{"compound": "Ba2IrAuGe", "space_group": "P4/nmm", "method": "PET-MAD-S 1.6 (machine-learned potential)", "bulk modulus K [GPa]": 36}
{"compound": "MgY₂CoC", "space_group": "P4/mmm", "system": "Pd substituting for Co, substitution level 1/6", "method": "AM05", "DOS within ~0.4 eV of E_F [states/eV per atom]": 0.645}
{"compound": "TiGe2", "space_group": "P6222", "method": "PBEsol+DMFT", "maximum dynamically screened moment of a d shell in the paramagnetic state [μB]": 0.110, "max. instantaneous d moment [μB]": 1.639, "m*/m_band": 1.121}
{"compound": "Cs₂MgSnTe₄", "space_group": "I-42m", "system": "(100) surface, slab thickness = 4.5 Å", "method": "GGA-PBEsol", "conduction band minimum below the vacuum level [eV]": 3.65}
{"compound": "MgLa₃Al", "space_group": "Cmcm", "system": "(001) surface, slab thickness = 8.2 Å", "method": "r²SCAN", "WF [eV]": 3.06}
{"compound": "ullmannite-type IrBiSe", "method": "r²SCAN", "volume per atom [Å³ per atom]": 21.3}
{"compound": "Ba₃YNb₂O₉", "space_group": "P-3m1", "method": "PBEsol+DMFT", "maximum dynamically screened moment of a d shell in the paramagnetic state [μB]": 0.216, "max. instantaneous d moment [μB]": 1.409}
{"compound": "MgY₅Sc₄", "space_group": "P4/mmm", "method": "MACE-MPA-0 (machine-learned potential)", "remark": "without LO-TO splitting", "maximum zone-center phonon frequency (no LO-TO splitting) [cm^-1]": 185}